Simulation summary

* half-Heusler TiPtGe (space group F-43m): PBE bulk modulus 152 GPa
* Co7Ge2Si2 (space group P3m1): PET-OMat-S (machine-learned potential) bulk modulus 172 GPa
* Cl5 Li2 P1 (space group #87): SevenNet-l3i5 (machine-learned potential) bulk modulus 27 GPa
* In4Bi3Sb (space group P-43m): LDA bulk modulus 41 GPa